First-principles data

Ta12Cr in R-3m, (10-11) slab, 13.8 Å thin film by r²SCAN+SOC (remark: doubtful: it includes the strain energy of another functional's geometry) -> surface energy σ 2.61 J m-2
Zn3S2Te in Imm2, (010) slab, 11.9 Å thin film by Stillinger-Weber (force field) -> surface energy σ 1.07 J m-2
SrZrO3 (strontium zirconium oxide) in C2/c, (001) slab, 11.1 Å thin film by rigid-ion Morse (force field) -> surface energy σ 1.37 J m-2
SrZnO2 (strontium zinc oxide) in Pnma, (100) slab, 5.8 Å thin film by rigid-ion Morse (force field) (remark: doubtful: the cells may differ in a second way, such as a distortion that only some of them made, so their differences needn't come from the stated change) -> surface energy σ 1.28 J m-2